{"formula": "Sb2S2.25Se0.75", "sg": "Pnma", "case": "randomly substituted solid solution", "xc": "r2SCAN+rVV10", "mixing enthalpy ΔH_mix [meV atom⁻¹]": 4.5, "alloy interaction parameter [eV per shared site]": 0.040, "theoretical density [g/cm3]": 4.87, "excess volume over the linear Vegard interpolation between end members [%]": 0.4}
{"formula": "GdAlxGa1−xO3 (x = 0.875)", "sg": "Pnma", "case": "randomly substituted solid solution", "xc": "DFT-r2SCAN", "mixing enthalpy ΔH_mix [meV atom⁻¹]": 3.2, "alloy interaction parameter [eV per shared site]": 0.145, "net spin magnetic moment per atom [Bohr magnetons per atom]": 0.00, "theoretical density [g/cm3]": 7.53, "excess volume over the linear Vegard interpolation between end members [%]": 0.1}
{"formula": "LaCuRhSi2", "sg": "I4/mmm", "case": "randomly substituted solid solution", "xc": "DFT-r2SCAN", "mixing enthalpy ΔH_mix [meV atom⁻¹]": 39.3, "alloy interaction parameter [eV per shared site]": 0.393, "theoretical density [g/cm3]": 6.91, "excess volume over the linear Vegard interpolation between end members [%]": 0.2}
{"formula": "(GaxAg1−x)2O3 (x = 0.875)", "sg": "C2/m", "case": "randomly substituted solid solution", "xc": "DFT-r2SCAN", "mixing enthalpy ΔH_mix [meV atom⁻¹]": 44.0, "alloy interaction parameter [eV per shared site]": 1.006, "net spin magnetic moment per atom [Bohr magnetons per atom]": 0.00, "theoretical density [g/cm3]": 6.07, "excess volume over the linear Vegard interpolation between end members [%]": -0.1}
{"formula": "BaIrxRh1−xIn2 (x = 0.75)", "sg": "Cmcm", "case": "randomly substituted solid solution", "xc": "DFT-r2SCAN", "mixing enthalpy ΔH_mix [meV atom⁻¹]": 0.3, "alloy interaction parameter [eV per shared site]": 0.007, "theoretical density [g/cm3]": 8.48, "excess volume over the linear Vegard interpolation between end members [%]": 0.1}
{"formula": "BaAl2Ge1.5Si0.5", "sg": "I4/mmm", "case": "randomly substituted solid solution", "xc": "DFT-r2SCAN", "mixing enthalpy ΔH_mix [meV atom⁻¹]": -0.1, "alloy interaction parameter [eV per shared site]": -0.001, "theoretical density [g/cm3]": 4.42, "excess volume over the linear Vegard interpolation between end members [%]": 0.1}